Calculated properties

Q: What does DFT (r2SCAN) give for a Ga vacancy near the interface of Al2O3 on As-terminated In0.5Ga0.5As(001) (8.3 Å into the In0.5Ga0.5As from interface 1, the upper As-terminated (001) face of In0.5Ga0.5As against Al2O3, at a site bonded to 4 As) (remark: one site in one model; one charge is only metastable; not converged with the cell's size; a broken-symmetry spin state; the same calculation in HSE06 missed its lab check)?
A: The transition level above valence band of In0.5Ga0.5As (-1/-2) is -0.02 eV.